Simulation summary

compound, space group, system, measured, method, remark, surface energy [J/m2]
YAlSi(100), "Cmcm, no. 63", 8.0 Å thin film, -, MACE-MPA-0 (machine-learned potential), -, 1.2
HfWN2, P-6m2, "(11-20) surface, 5.9 Å film", -, MACE-MPA-0 (machine-learned potential), -, 1.2
NaNbO3, R3c, "(11-20) surface, 11.0 Å film", -, LDA, doubtful: it includes the strain energy of another functional's geometry, 1.2
ZrTiN2, P-6m2, "(11-20) surface, 6.1 Å film", -, SevenNet-0 (machine-learned potential), -, 2.1
Ni2In3(0001), "P-3m1, no. 164", 5.3 Å thin film, -, SevenNet-0 (machine-learned potential), -, 0.7
Ta3CN2(010), "Amm2, no. 38", 4.6 Å thin film, -, PBEsol, -, 3.6
ScInO3(100), "C2/m, no. 12", 11.5 Å thin film, -, CHGNet 0.3.0+D3(BJ) (machine-learned potential), -, 1.0
GaAlN2, P3m1, "(11-20) surface, 6.3 Å film", -, PBE, -, 1.9
Ta2BP(11-20), "R-3m, no. 166", 5.0 Å thin film, -, SevenNet-0 (machine-learned potential), -, 2.6
stishovite (SiO2), P42/mnm, "(001) surface, 8.1 Å film", "SiO2 (amorphous): mean surface energy = 0.259 J/m² (296 K, surface enthalpy, dried precipitated silica gel, heat of solution calorimetry)", non-SCC DFTB (tight binding), -, 2.2
TiNbN2(11-20), "P-6m2, no. 187", 8.7 Å thin film, -, SevenNet-0 (machine-learned potential), -, 2.4
D022 VNi3(100), -, 3.5 Å thin film, -, r2SCAN, doubtful: it includes the strain energy of another functional's geometry, 2.9
GeSi2N4, P21/m, "(010) surface, 7.4 Å film", -, PBE, doubtful: it includes the strain energy of another functional's geometry, 2.4
WPb2, P6222, "(0001) surface, 5.1 Å film", -, PET-OMAD-S (machine-learned potential), -, 0.6
Heusler LiPd2Ge, Fm-3m, "(110) surface, 10.6 Å film", -, WC, doubtful: it includes the strain energy of another functional's geometry, 1.0
PdAg2(100), "C2/m, no. 12", 6.9 Å thin film, -, PBE, doubtful: it includes the strain energy of another functional's geometry, 1.0
NbCd3(111), "Pm-3m, no. 221", 12.2 Å thin film, -, RPBE, doubtful: it includes the strain energy of another functional's geometry, 1.1
A-type Lu2O3(0001), "P-3m1, no. 164", 11.5 Å thin film, -, r2SCAN, doubtful: it includes the strain energy of another functional's geometry, 1.0
wurtzite BN(11-20), -, 6.4 Å thin film, -, LDA, doubtful: it includes the strain energy of another functional's geometry, 2.8
SnSiO4, P-421m, "(100) surface, 4.5 Å film", -, PBEsol+D3(BJ), doubtful: it includes the strain energy of another functional's geometry, 1.0
GeTiO4(100), "P-421m, no. 113", 6.8 Å thin film, -, r2SCAN, -, 1.0
δ-Ni2Si(010), -, 5.6 Å thin film, -, PBE, doubtful: it includes the strain energy of another functional's geometry, 2.1
Nb3CN2, Immm, "(010) surface, 8.8 Å film", -, LDA (VWN), doubtful: it includes the strain energy of another functional's geometry, 1.9
B2 ScAg, Pm-3m, "(110) surface, 9.6 Å film", -, PBEsol, -, 1.3
rock-salt YbS(001), -, 8.5 Å thin film, -, SCAN, doubtful: it includes the strain energy of another functional's geometry, 0.6
NaMnP(100), "P4/nmm, no. 129", 5.6 Å thin film, -, PBEsol, -, 1.2
KNaSe(100), "Pnma, no. 62", 8.1 Å thin film, -, r2SCAN, doubtful: it includes the strain energy of another functional's geometry, 0.5
PbF2(111), "Fm-3m, no. 225", 10.2 Å thin film, -, PBEsol, -, 0.2
Na4OBr2(001), "I4/mmm, no. 139", 14.5 Å thin film, -, PBE, -, 0.2
Li2ClBr, P4/mmm, "(110) surface, 10.7 Å film", -, TPSS, doubtful: it includes the strain energy of another functional's geometry, 0.1
TiSiO4(100), "Pmn21, no. 31", 5.7 Å thin film, -, PBE, -, 0.6
YMn2GeC(100), "Cmcm, no. 63", 5.6 Å thin film, -, PBEsol, -, 2.2